When an aluminum dopant on a cobalt site (next to 8 Ga) in intermetallic Co$_{3}$ZnGa$_{2}$ [P4/mmm] (sublattice concentration 1/12) is calculated with SOGGA, the spin polarization near the Fermi level is 0.94 %, the total magnetic moment per cell is 0.574 Bohr magnetons and the largest local magnetic moment (spin contribution) is 0.358 Bohr magnetons.
We ran PET-OMat-S (machine-learned potential) on a phosphorus dopant on a tellurium site (3-fold site) in iron telluride Fe$_{3}$Te$_{4}$ [R$\bar{3}$] (sublattice concentration 1/16) and found that its ΔE$_{sub}$ is 0.1 eV.
When a neutral Ga vacancy (site 1 of 4) in Ga4TeSe3 [P21/m] (32-atom cell, from the pure elements) is calculated with r²SCAN+D3(BJ), the E$_{f}$ is 2.6 eV.
When the hafnium telluride Hf$_{5}$Te$_{4}$ [I4/m] is calculated with r²SCAN+D3(BJ)-ATM, the average DOS within approximately ±0.4 eV of the Fermi level is 0.542 states/eV per atom.
We ran PBEsol on the (10-10) surface of Ti3Ru2Sn3 [P-62m] (18.8 Å film) and found that its average DOS within approximately ±0.2 eV of the Fermi level is 0.618 states/eV per atom.
When the (0 0 1) face of cesium indium bromide CsInBr$_{2}$ [C2/c] (13.3 Å thick) is calculated with PBEsol, the surface energy σ is 0.1 J/m².
We ran PBEsol on a neutral tellurium interstitial in cadmium mercury zinc telluride Cd$_{3}$Hg$_{2}$ZnTe$_{6}$ [Pm] (cell size N$_{atoms}$ = 24) (remark: doubtful: the cell, or its vacuum, may be too small for this result) and found that its calculated energy gap between occupied and unoccupied states is 0.000 eV.
We ran HSE06 on intermetallic Ta$_{2}$RuAl$_{3}$ [P6$_{3}$/mmc] and found that its average DOS within approximately ±0.4 eV of the Fermi level is 0.468 states/eV per atom.